{"formula": "Ru", "sg": "#194", "case": "ordered alloy with P on 1 of 16 Ru sites, neutral Ru15P cell of symmetry Pm", "xc": "DFT (PBEsol)", "average lattice parameter a referred to the host unit cell [Å]": 2.684, "average c-axis length normalized to the host unit cell [Å]": 4.252}
{"formula": "TiN", "sg": "#225", "case": "ordered alloy with Nb on 1 of 8 Ti sites, neutral Ti7NbN8 cell of symmetry Fm-3m", "xc": "RPBE", "average lattice parameter a referred to the host unit cell [Å]": 4.297}